First-principles data

With HSE06@PBE, we obtain for a nanosheet of monoclinic WMoS3Se in Cm (3 monolayers) (remark: doubtful) an ionization energy of 5.82 eV.

With DFT-PBEsol, we obtain for rhombohedral YSc2InN4 in R-3m a calculated widest gap near the Fermi level of 0.658 eV and a calculated gap between filled and empty levels of 0.658 eV.

Calculations on the (11-20) surface of SrCdSnH2 in P3m1 (9.5 Å film) with RPBE yield an ionization energy of 3.93 eV.

With MACE-MPA-0 (machine-learned potential), we obtain for monoclinic InAlO3 in Cm an energy of formation of -2.29 eV/atom.

With PBEsol+D3, we obtain for 4H-tin disulfide in P6_3mc a volume of 21.9 Å³/atom.

Calculations on the (10-10) surface of MnNbP2 in P-3m1 (8.6 Å film) with DFT-PBE yield a work function of 4.95 eV.

With DFT (r2SCAN), we obtain for orthorhombic Sc6Al3InN10 in Amm2 a volume of 10.8 Å³/atom.

With SevenNet-l3i5+D3(BJ) (machine-learned potential), we obtain for a nanosheet of monoclinic AgSO3F (silver fluorosulfate) in C2/m (number of layers: 1) an energy of formation of -1.15 eV/atom.

In the lab, undoped Si3N4 (amorphous) shows a band gap of 5.0 eV (approximate value). With DFT (LDA), we obtain for S substituting for N (site 2 of 2) in β-Si3N4 in P63/m (1 in 16) a calculated widest gap near the Fermi level of 3.083 eV and a calculated gap between filled and empty levels of 0.000 eV.

With RPBE, we obtain for Ti substituting for Zr (site 2 of 2) in HfZr3O8 in Pmm2 (1 in 6) a calculated widest gap near the Fermi level of 3.432 eV and a calculated gap between filled and empty levels of 3.432 eV.

Calculations on orthorhombic Hf3Nb5C7N in Amm2 with DFT (r2SCAN) yield a volume of 11.6 Å³/atom.

In the lab, AlAs (F-43m) shows an ionisation energy of 6 eV. Calculations on the (11-20) wurtzite aluminum arsenide surface in P6_3mc (thickness t = 4.0 Å) with r2SCAN+D3(BJ) yield an ionization energy of 5.98 eV.